Simulation summary

| compound | case | theory | remark | electric quadrupole interaction constant C_Q(⁶⁷Zn) [MHz] |
|---|---|---|---|---|
| non-crystalline Ga-Zn oxide of metal composition Ga:Zn = 1:5 | Zn atom (bonded to 4 O; 3.19 Å from the defect) at interstitial H (charge -1; as a hydroxyl; nearest metals Zn at 2.5 Å, Zn at 2.5 Å, Zn at 2.8 Å, Zn at 2.9 Å and Ga at 3.0 Å) | LAK on r²SCAN geometries | such values missed their lab check; a learned potential made the glass; metals trap two of the electrons, and in HSE06 such forms are almost never as stable as charge +1; includes a lasting rearrangement of the glass | 5.9 |
| non-crystalline In-Zn oxide of metal composition In:Zn = 1:2 | Zn atom (bonded to 4 O at 1.98 to 2.04 Å) (the lower in coupling of 2 such), pristine, quenched model 7 | LAK on r²SCAN geometries | such values missed their lab check; a learned potential made the glass | -14.4 |